Simulation summary

compound & symmetry & system & functional & remark & result \\
\hline
ordered W0.5Mo0.5SeTe & P-6m2 & (0001)-plane biaxial strain: +0.5% & MACE-MPA-0+D3(BJ) (machine-learned potential) & - & atomic volume 22 A^3/atom \\
NaNbS3 & R3c & - & PBE & - & atomic volume 22 A^3/atom \\
CoCuNi & P3m1 & using the CoPdNi cell parameters & optB88-vdW & - & theoretical energy band gap 0.0 eV \\
MnFeNi6 & P4/mmm & (001)-plane biaxial strain: -1.2% & MEAM (force field) & - & atomic volume 11 A^3/atom \\
GeBiSbTe4 & I-4m2 & - & MACE-MPA-0 (machine-learned potential) & without LO-TO splitting & highest optical phonon frequency at Γ 113 cm-1 \\
AsB3O6 & C2 & - & r2SCAN & - & direction-averaged hole mass mh (harmonic mean) 3.321 m_e \\
PdAgCu2 & P4/mmm & (001)-plane biaxial strain: -0.75% & PBEsol & - & a 3.904 Å; lattice constant c 3.530 Å; theoretical density 10.54 g cm⁻³; nearest-neighbor distance averaged over all atoms 2.632 Å; shortest bond length from Cu to its first coordination sphere 2.632 Å; maximum distance from Cu to its first-shell neighbors 2.761 Å \\
BiSbSe3 & Immm & - & PBEsol & - & atomic volume 26 A^3/atom \\
Cd3CSe & Pmmm & - & SCAN & - & electronic density of states near the Fermi level (within about 0.2 eV) 0.069 states/eV per atom \\
TiTa & Cmmm & uniaxial strain ε = +1.2% along [100] & PBE & - & frequency of the lowest Γ-point optical mode (negative values denote imaginary frequencies) -38.12 cm-1 \\
PdPtAsI & - & 2D sheet, biaxial strain ε∥ = +1% & PBE & - & electronic density of states near the Fermi level (within about 0.2 eV) 0.378 states/eV per atom \\
HfGeSi2S8 & P3m1 & - & MACE-MPA-0 (machine-learned potential) & without LO-TO splitting & highest optical phonon frequency at Γ 489 cm-1 \\
CoSi & F-43m & - & SevenNet-l3i5 (machine-learned potential) & - & energy relative to the P213 phase 962.4 meV per atom \\
hcp Ir & P63/mmc & - & PBEsol & without LO-TO splitting & highest optical phonon frequency at Γ 206 cm-1 \\
NaCuH2S2 & Pccm & (010)-plane biaxial strain: -0.5% & PBE & - & theoretical minimum direct band gap 1.568 eV \\
Cr3Mn3Zn2C2 & P-4m2 & - & r2SCAN+rVV10 & doubtful & atomic volume 12 A^3/atom \\